First-principles data

formula & symmetry & theory & remark & energy of formation [eV/atom] & observed \\
\hline
CoMn$_{4}$Te$_{6}$ & R$\bar{3}$ & HSE06 & doubtful & -0.50 & - \\
hexagonal perovskite Ba$_{5}$Nb$_{4}$O$_{15}$ & - & HSE06 & doubtful: it includes the strain energy of another functional's geometry & -3.02 & - \\
Sn$_{4}$Te$_{5}$ & P$\bar{3}$m1 & r2SCAN & doubtful: it includes the strain energy of another functional's geometry & -0.24 & - \\
HfCoAl2 & Cmcm & r2SCAN & - & -0.53 & - \\
Mg$_{2}$SSe$_{2}$Zn & Cmc2$_{1}$ & LDA & doubtful: it includes the strain energy of another functional's geometry & -1.11 & - \\
InSe$_{3}$Y & R3m & rev-vdW-DF2 & doubtful: it includes the strain energy of another functional's geometry & -1.19 & - \\
NbVMoAl & Ama2 & BEEF-vdW & - & -0.17 & - \\
AlAs$_{3}$Ga$_{5}$N$_{3}$ & P31m & GAM & doubtful: it includes the strain energy of another functional's geometry & 0.12 & - \\
Cs$_{3}$H$_{6}$Ir & Fm$\bar{3}$m & SevenNet-l3i5+D3(BJ) (machine-learned potential) & - & -0.35 & - \\
PdNi2Sn4 & C2/m & PBEsol & - & -0.37 & - \\
TaRuCo & P63/mmc & HSE06 & doubtful: it includes the strain energy of another functional's geometry & -0.19 & - \\
Al$_{9}$NbTi$_{2}$ & Immm & PBEsol & - & -0.42 & - \\
Au$_{3}$Cu$_{3}$Y$_{8}$Zn$_{2}$ & I4/mmm & r2SCAN+rVV10 & - & -0.54 & - \\
FOV & P4$_{1}$2$_{1}$2 & r2SCAN & - & -2.94 & - \\
Cu$_{4}$Pt$_{3}$ & I4/mmm & optB88-vdW & doubtful: it includes the strain energy of another functional's geometry & -0.08 & - \\
IrPtSi$_{2}$Zr$_{2}$ & Pmn2$_{1}$ & SCAN+rVV10 & doubtful: it includes the strain energy of another functional's geometry & -1.32 & - \\
Mo$_{2}$S$_{8}$SnV & Imm2 & HSE06+D3(BJ) & doubtful: it includes the strain energy of another functional's geometry & -0.78 & - \\
MoWB & P4/mbm & HSE06 & doubtful: it includes the strain energy of another functional's geometry & -0.31 & - \\
La4YCu5 & P4/mmm & r2SCAN+SOC & doubtful: it includes the strain energy of another functional's geometry & -0.14 & - \\
AgBaS$_{2}$ScSe & Cmcm & vdW-DF-C09 & doubtful: it includes the strain energy of another functional's geometry & -1.70 & - \\
Ga$_{5}$Ti$_{5}$Zn$_{2}$ & C2/m & r2SCAN & - & -0.42 & - \\
Cu3Si & P63/mmc & r2SCAN & - & -0.05 & Cu3Si (phase not stated): formation enthalpy = -13.6 kJ/mol \\
W3FeS4 & P-1 & MACE-MPA-0 (machine-learned potential) & - & -0.34 & - \\
Al3B4N6As & R3m & rev-vdW-DF2 & doubtful: it includes the strain energy of another functional's geometry & -0.82 & - \\
Sr3RhC3P2N & Pm & N12 & - & -0.20 & - \\
GeSb$_{3}$ & R$\bar{3}$m & PBEsol & - & 0.08 & - \\
HfO$_{4}$V & Pmmm & LDA & doubtful: it includes the strain energy of another functional's geometry & -3.27 & - \\
AsTa & Cmcm & PET-OMAD-S (machine-learned potential) & - & -0.53 & - \\
Ag$_{4}$CaGe$_{2}$S$_{8}$Sr & P222 & PBEsol & - & -0.73 & - \\
AuIn2Sn2Sb & R-3m & PBEsol & - & -0.05 & - \\
CdVO3 & P-1 & HSE06+D3(BJ) & - & -1.86 & - \\
Ge$_{5}$Mo$_{3}$Si & C2 & MACE-MPA-0 (machine-learned potential) & - & -0.17 & - \\